{"compound": "TiGeS2Se2", "system": "ultrathin sheet", "method": "PBE", "mean 2D Young's modulus [N/m]": 58.95}
{"compound": "PtSSe", "system": "ultrathin sheet", "method": "GFN1-xTB (tight binding)", "mean 2D Young's modulus [N/m]": 47.17}
{"compound": "HfSSe", "system": "ultrathin sheet", "method": "LDA", "mean 2D Young's modulus [N/m]": 76.78}
{"compound": "TiSe2", "system": "ultrathin sheet", "method": "GFN1-xTB (tight binding)", "mean 2D Young's modulus [N/m]": 35.69}
{"compound": "PtTe2", "system": "ultrathin sheet", "method": "PBEsol", "mean 2D Young's modulus [N/m]": 62.89}
{"compound": "WTe2", "system": "ultrathin sheet", "method": "Stillinger-Weber (force field)", "mean 2D Young's modulus [N/m]": 83.56}
{"compound": "MoSSe", "system": "ultrathin sheet", "method": "PBE", "mean 2D Young's modulus [N/m]": 112.8}
{"compound": "GaS", "system": "sheet", "method": "PBEsol", "mean 2D Young's modulus [N/m]": 81.58}
{"compound": "MoTe2", "system": "ultrathin sheet", "method": "PBEsol", "mean 2D Young's modulus [N/m]": 88.20}
{"compound": "InGaSe2", "system": "ultrathin sheet", "method": "PBEsol", "mean 2D Young's modulus [N/m]": 59.01}
{"compound": "MoSTe", "system": "sheet", "method": "Stillinger-Weber (force field)", "mean 2D Young's modulus [N/m]": 75.23}
{"compound": "CdF2", "system": "ultrathin sheet", "method": "PET-OMAD-S (machine-learned potential)", "mean 2D Young's modulus [N/m]": 39.13}